Computed values

SrPt₂GaGe (P4/nmm, tetragonal), neutral V_Pt (4-fold site), pure-element reservoirs, 30-atom supercell / r2SCAN+SOC (remark: doubtful: it includes the strain energy of another functional's geometry) / E_f: 1.12 eV